DFT results

| formula | space group | system | theory | remark | result |
|---|---|---|---|---|---|
| amorphous In-Ga-O with In:Ga = 1:1 | - | O atom (bonded to 1 In and 3 Ga; to 1 In and 2 Ga without the defect; 2.99 Å from the defect) at an O vacancy holding two H (charge 0; as two H on metals; the missing O was bonded to 2 In and 1 Ga; nearest metals Ga at 1.7 Å, In at 2.2 Å, In at 2.2 Å, In at 3.6 Å and Ga at 3.7 Å) | HSE06 on r²SCAN geometries | such values missed their lab check; a learned potential made the glass | electric quadrupole coupling constant C_Q of the O-17 nucleus -2.82 MHz |
| zirconium(IV) silicate | #141 | lanthanum-for-zirconium substitution paired with a fluorine-for-oxygen substitution, charge -1, spin 1/2, about Cs symmetry, nucleus: F with 1 Si at 1.65 Å, 1 Zr at 2.38 Å and 1 La at 2.54 Å, part of the defect, 2.38 Å from the atom with the most spin | r²SCAN on HSE06 geometries | this charge is never the stable one; in a test radical the isotropic part was over 25% off the all-electron value | a_iso(¹⁹F) 12.2 MHz; anisotropic ¹⁹F hyperfine constant b (A∥ = a + 2b) 11.5 MHz |
| C | Fd-3m | Mg on C's site, net spin 2 μB at charge 0 and 1 μB at charge -1 | HISS | such values missed their lab check | lattice relaxation energy in charge state 0, starting from the relaxed structure of charge state -1 0.18 eV; electron–phonon coupling strength (Huang–Rhys factor) in charge state 0, from the geometry of charge state -1 2.3; ħΩ (charge 0, 0/-1 configuration coordinate) 80 meV; lattice relaxation energy in charge state -1, starting from the relaxed structure of charge state 0 0.20 eV; electron–phonon coupling strength (Huang–Rhys factor) in charge state -1, from the geometry of charge state 0 2.3; ħΩ (charge -1, 0/-1 configuration coordinate) 86 meV |
| clean Ir(100) surface after uptake of 3.4 Cl atoms/nm² | - | reaction 1/2 Cl2(g) → Cl(surface), 1.18 nm² cell | rev-vdW-DF2//r²SCAN+rVV10 | r2SCAN+rVV10 missed its lab check | mean ΔE_rxn from zero up to this coverage -2.07 eV; average reaction energy from 0.9 per nm² to this coverage -2.07 eV |
| beryllium-doped ZnO, hexagonal BN-like polymorph with planarity enforced, 8.33% cation-site doping | - | clamped to the wurtzite phase's (0001) plane at -2% biaxial strain, one quasi-random Zn44Be4O48 cell | r2SCAN | not checked against measurements | relative energy with respect to the wurtzite film 316.4 meV per formula unit |
| reaction Rh(cod)(Cp)* → Rh(cyclo[CCH2CH2CHCHCH2CH2CH])(Cp)* + H* on Rh(211) precovered with 7.9 O per nm² | - | 1.78 nm² cell, cod: 1,5-cyclooctadiene | harmonic transition-state theory on rev-vdW-DF2 | this method missed its lab check on clean surfaces' barriers; the surface itself rearranges; the layer rearranges into a higher form than its reference, and a lower one may exist; an adsorbate's ring lies on the surface, and has nearly left its metal; the barrier may be too high, as the path starts above the reactants' lowest state; may be too fast, as any rise to the separated fragments isn't counted | log10 k_fwd (s⁻¹) at 200 °C 4.9; log10 k_fwd (s⁻¹) at 300 °C 6.4; log10 k_fwd (s⁻¹) at 400 °C 7.5 |
| TaCl4 + GeH3Cl abstraction channel of the gas-phase TaCl5 + GeH3 reaction | - | - | ωB97M-V//ωB97X-D3(BJ) | this method missed its lab check on transition metals' reaction enthalpies; strong spin-orbit coupling is left out | ΔH of reaction at 298 K -66.6 kJ/mol; Gibbs free energy of the products relative to the reactants at 100 °C and 1 bar -73.4 kJ/mol; Gibbs free energy of the products relative to the reactants at 200 °C and 1 bar -75.0 kJ/mol; Gibbs free energy of the products relative to the reactants at 300 °C and 1 bar -76.4 kJ/mol; Gibbs free energy of the products relative to the reactants at 400 °C and 1 bar -77.7 kJ/mol |
| tungstenite (tungsten(IV) sulfide) | #194 | tantalum-for-tungsten substitution paired with a nitrogen-for-sulfur substitution, 2H polytype, at the measured lattice, charge 0, Cs symmetry | PBEsol | - | ⟨d(N–W)⟩ over 2 W neighbors of the defect N 1.991 Å |